DFT results

r2SCAN run on hexagonal HfTaN₂ in P6₃/mmc, #194 finished: mean atomic volume = 11.0 Å³/atom
PET-MAD-S 1.6 (machine-learned potential) run on Ti₂CSi MAX phase, +0.5% biaxial strain in the (0001) plane finished: mean atomic volume = 13.0 Å³/atom
r2SCAN run on orthorhombic Cu₂Au in Cmcm, #63 finished: mean atomic volume = 13.6 Å³/atom
HSE06+D3(BJ) run on trigonal In₃Ga₅Se₅S₃ in P3m1, #156, at 2 GPa finished: mean atomic volume = 23.0 Å³/atom
PBEsol run on rhombohedral Cs₃TlF₄ in R3m, #160 finished: mean atomic volume = 25.7 Å³/atom
SevenNet-l3i5 (machine-learned potential) run on tetragonal V₄GaGe in P4/mmm, #123 finished: mean atomic volume = 13.9 Å³/atom
CAM-B3LYP run on rhombohedral PbSnSSe in R3m, #160 (remark: doubtful: it relaxed to a cell whose proportions differ from the given one's by over 8%) finished: mean atomic volume = 29.6 Å³/atom
optB88-vdW run on monoclinic AlBN₂ in Cm, #8, at 3 GPa finished: mean atomic volume = 9.0 Å³/atom
r2SCAN run on trigonal LiInSb in P-3m1, #164 finished: mean atomic volume = 27.7 Å³/atom
SevenNet-l3i5 (machine-learned potential) run on SrAl2Ge2O8 in P-3 finished: mean atomic volume = 15.1 Å³/atom
rVV10 run on HfW4S10 in C2/m finished: mean atomic volume = 19.6 Å³/atom
PET-MAD-S 1.6 (machine-learned potential) run on tetragonal SbSO in I4/mmm, #139 finished: mean atomic volume = 17.5 Å³/atom